| compound | space group | system | functional | result |
|---|---|---|---|---|
| tetragonal BiK2OF5 | I4mm, tetragonal | - | PBE0 | lowest optical phonon at the zone centre (negative if imaginary) -51.91 cm⁻¹ |
| GaAs | P42/mnm | - | DFT-PBEsol | lowest optical phonon at the zone centre (negative if imaginary) 15.12 cm⁻¹ |
| trigonal MoW3S3Se5 | P3m1, trigonal | at 3 gigapascals | PET-MAD-S 1.6+D3(BJ) (machine-learned potential) | lowest optical phonon at the zone centre (negative if imaginary) 11.80 cm⁻¹ |
| orthorhombic S | Cmcm, orthorhombic | at 8 gigapascals | r2SCAN+D3(BJ) | lowest optical phonon at the zone centre (negative if imaginary) 104.1 cm⁻¹ |
| trigonal Ga2In2Sb3As | P3m1, trigonal | -1.5% biaxial strain parallel to (0001) | DFT-r2SCAN | lowest optical phonon at the zone centre (negative if imaginary) 31.29 cm⁻¹ |
| orthorhombic CuIrTi | Cmcm, orthorhombic | in the ZrIrCu lattice | DFT-PBEsol | lowest optical phonon at the zone centre (negative if imaginary) 57.88 cm⁻¹ |
| monoclinic PtNb | P2/m, monoclinic | - | DFT-HSE06 | lowest optical phonon at the zone centre (negative if imaginary) 88.70 cm⁻¹ |
| Cs2AgBiCl6 double perovskite | Fm-3m | -2.4% biaxial strain in the (001) plane | DFT-PBEsol | lowest optical phonon at the zone centre (negative if imaginary) -40.98 cm⁻¹; mean electronic relative permittivity 4.574; long-wavelength refractive index (mean over directions) 2.139; birefringence (extraordinary less ordinary index) -0.082 |